amorphous In-Ga-Zn oxide (In:Ga:Zn = 5:1:3), O atom (neighbours Zn at 1.93 Å (which has 4 O), Zn at 1.97 Å (4 O), Zn at 1.98 Å (4 O), In at 2.40 Å (5 O); 3.06 Å from the defect) at an O vacancy (charge 0; the missing O was bonded to 3 In and 1 Zn; nearest metals Zn at 1.7 Å, In at 2.0 Å, In at 2.2 Å, In at 2.8 Å and Zn at 3.0 Å); LAK ΔSCF on r2SCAN geometries (remark: not checked against measurements; a learned potential made the glass; it may ionize in a larger cell); ΔBE(O 1s) relative to the O mean in the defect-free film: -0.50 eV